First-principles data

Formula & Space group & Case & Functional & Result \\
\hline
orthorhombic CrMnSe2 & Imm2 & cell parameters taken from CrMnTe2 & DFT-PBE & average DOS within approximately ±0.2 eV of the Fermi level 0.648 states/eV per atom; near-E_F spin polarization 20.59 %; largest on-site spin moment 4.295 Bohr magnetons \\
monoclinic AuAg3Sn4 & P2/m & - & r2SCAN+rVV10 & average DOS within approximately ±0.2 eV of the Fermi level 0.340 states/eV per atom \\
trigonal GeS2 & P3_221 & - & DFT (LDA) & CBM effective mass 0.50 m_e \\
BaCd2PSb & P3m1 & - & MACE-MPA-0 (machine-learned potential) & B_0 44 GPa \\